Simulation summary

At the r²SCAN level, the 119Sn Mössbauer spectrum of SnPdMg6 (P4/mmm) shows a chemical isomer shift of tin relative to SnO2 or CaSnO3 of 2.09 mm/s, a ΔEQ(Sn) of -0.79 mm/s, a zz component of the Sn electric-field-gradient tensor in its principal axis system of 9.50 ×10²¹ V/m² and an EFG asymmetry parameter η at the Sn site of 0.00.

According to r2SCAN+rVV10, ScAgTe2 (P-3m1) has a band gap pressure coefficient of -56.1 meV/GPa, a theoretical bandgap volume deformation potential αV of 3.36 eV, a theoretical hydrostatic deformation potential of the lowest direct gap (dE/d ln V) of 1.63 eV and a bulk modulus of elasticity of 59.9 GPa.

At the r2SCAN+U level, VFeMg14O16 (Pmmm) shows an electron effective mass me* along the b direction of 3.8 m_0, an effective electron mass in the a direction of 18 m_0 and a conduction-band effective mass along c of 18 m_0.

According to r²SCAN, TiTlLiO3 (Cmcm) has a zz component of the Ti electric-field-gradient tensor in its principal axis system of 2.14 ×10²¹ V/m², an EFG asymmetry parameter η at the Ti site of 0.57, a modulus of the titanium nuclear quadrupole coupling e²Qq/h of 12.8 MHz and a highest zero-field quadrupole resonance frequency of the Ti nuclei of 2.65 MHz.

At the r²SCAN level, Au2CuLa (C2/c) shows a formation enthalpy of -0.6 eV/atom.

At the r2SCAN+rVV10 level, SrNaSb (P-62m) shows a hole effective mass mh* in the (001) plane of 1.5 m_0 and a hole effective mass along c of 0.22 m_0.

At the r²SCAN level, AgSnGe2Se4 (Fmm2) shows an imaginary part of the dielectric constant due to interband transitions at 0.5 eV of 19, an imaginary part of the dielectric constant due to interband transitions at 0.75 eV of 25, an imaginary part of the dielectric constant due to interband transitions at 1 eV of 10, an imaginary part of the dielectric constant due to interband transitions at 1.25 eV of 11, an imaginary part of the dielectric constant due to interband transitions at 1.5 eV of 17 and an imaginary part of the dielectric constant due to interband transitions at 2 eV of 24.

At the r2SCAN+rVV10 level, VNb2TaSe8 (R3m) shows a zz component of the Ta electric-field-gradient tensor in its principal axis system of -17.6 ×10²¹ V/m², an EFG asymmetry parameter η at the Ta site of 0.00, a modulus of the tantalum nuclear quadrupole coupling e²Qq/h of 1348 MHz, a highest zero-field quadrupole resonance frequency of the Ta nuclei of 289 MHz, a zz component of the V electric-field-gradient tensor in its principal axis system of -6.26 ×10²¹ V/m² and an EFG asymmetry parameter η at the V site of 0.00.